GeSi₅ [C2/m, no. 12], under uniaxial strain of -3% in the [010] direction by MACE-MPA-0 (machine-learned potential) => total energy per atom referenced to zero strain 7.862 meV atom⁻¹, uniaxial stress (tension positive) -3.948 GPa
Ba₂NbTiO₆ [P4/mmm, no. 123] by PET-OMat-S (machine-learned potential) => mean atomic volume 14 A^3/atom
ordered Mg₀.₅Zn₀.₅F₂ [P-42₁m, no. 113] by SevenNet-0+D3(BJ) (machine-learned potential) (remark: without LO-TO splitting) => highest phonon wavenumber at q = 0 (without LO–TO splitting) 502 cm^-1
BaGa₂As₂ [P2₁/c, no. 14], ε_biax = -4.5% in the (010) plane, all other strains zero by PBEsol (remark: doubtful) => total energy per atom referenced to zero strain 39.87 meV atom⁻¹
W2CoNi [P4/mmm] by PET-OMat-S (machine-learned potential) (remark: not the ground state; without LO-TO splitting) => highest phonon wavenumber at q = 0 (without LO–TO splitting) 227 cm^-1
ordered In₀.₁₂₅Ga₀.₆₂₅Al₀.₂₅Se [P3m1, no. 156], under biaxial strain of +3% in the (0001) plane by PBE+D3(BJ) => electron effective mass m* 0.09 m₀
RuCoPtSi₆ [Imm2, no. 44], under biaxial strain of -1% in the (100) plane by PBE => theoretical band gap 0.0 eV
SnSi7 [Amm2], +2% biaxial strain in the (001) plane, other dimensions held by CHGNet 0.3.0 (machine-learned potential) (remark: without LO-TO splitting) => highest phonon wavenumber at q = 0 (without LO–TO splitting) 360 cm^-1
MgCdTe2 [R3m], +1.5% biaxial strain in the (0001) plane by PET-OMat-S (machine-learned potential) => mean atomic volume 36 A^3/atom
ordered HgTe₀.₇₅Se₀.₂₅ [P-43m, no. 215] by LDA => mean atomic volume 32 A^3/atom
orthorhombic Ba₂LaCu₃O₇, under biaxial strain of -1% in the (001) plane by r2SCAN => longest La–neighbour distance in the first coordination sphere 2.506 angstrom, lattice strain Δd/d_0 of the (001) planes 0.834 %
KSnAs [P63mc] by r2SCAN => stiffness matrix element C33 42.54 GPa, stiffness matrix element C44 17.29 GPa, VRH Poisson's ratio 0.234, longitudinal sound speed in the polycrystalline material 3.641 km s⁻¹, transverse wave speed c_T in a polycrystalline solid 2.147 km s⁻¹, Debye temperature from elastic constants 223.9 K
ordered Mg₀.₇₅Zn₀.₂₅O [Pm-3m, no. 221] by PBE+D3(BJ) => heat of formation -2.5 eV per atom
NbWCAs [Pmma, no. 51] by PBEsol => mean atomic volume 14 A^3/atom
ordered AlSb₀.₇₅As₀.₂₅ [P-43m, no. 215] by MACE-MPA-0+D3(BJ) (machine-learned potential) => theoretical Vickers hardness (H_v, empirical model) 4.116 GPa, longitudinal sound speed in the polycrystalline material 4.895 km s⁻¹, transverse wave speed c_T in a polycrystalline solid 2.551 km s⁻¹, Debye temperature from elastic constants 282.7 K
Hf₂TiSe₆, atomically thin sheet, uniaxial strain ε_yy = +1%, y in-plane and ⊥ shortest lattice vector by PET-OMat-S (machine-learned potential) => total energy per atom referenced to zero strain 0.721 meV atom⁻¹, in-plane uniaxial stress (+ tensile, − compressive) 0.588 N/m